formula; space group; system; theory; minimum N-Al distance [Å]; N–vacancy distance (vacancy on the nearest ideal Ni site) [Å]
trigonal Ni2Al3; P-3m1; V_Ni–N complex, nitrogen with 4 Al in its first coordination shell; DFT (r2SCAN); 1.81; 0.95